Calculated properties

a shorted capacitor of tetragonal (P4mm) BaTiO3 (001) between Co-ended CoAl(001) electrodes (17 cation planes thick, ending in TiO2, CsCl-type CoAl strained to fit the film, abrupt single-domain model, at the interface that the polarization points away from) was studied in r²SCAN+rVV10 (remark: not checked against measurements), where its density of atomic contacts across the interface between film-side O and electrode-side Co equals 12.7 per nm², its shortest O(film)–Co(electrode) distance equals 1.87 Å, its ⟨d⟩ of O(film)–Co(electrode) contacts equals 1.87 Å, its density of atomic contacts across the interface between film-side Ti and electrode-side Co equals 25.4 per nm², its shortest Ti(film)–Co(electrode) distance equals 2.79 Å and its ⟨d⟩ of Ti(film)–Co(electrode) contacts equals 2.79 Å.
Within PBEsol + Landauer transport, oxygen occupying interstitial sites at the (011) twin boundary of MnP-structured NiSi (3.01 at/nm² of solute) (remark: the same calculation in r2SCAN missed its lab check on pure metals' clean boundaries; may not be converged) is found to have an increase in resistance-area product over the clean boundary of -0.070 fΩ m², an area-normalized resistance of 1.71 fΩ m², an average reflection probability R of 49.4 % and an area-normalised Landauer conductance, G/A of 0.2888 ×10¹⁵ S/m².